Computed values

[DFT-PBEsol] CrCuAl2 (P4/mmm), neutral V_Cr center, 32-atom cell, chemical potentials of the pure elements: formation enthalpy = 0.0 eV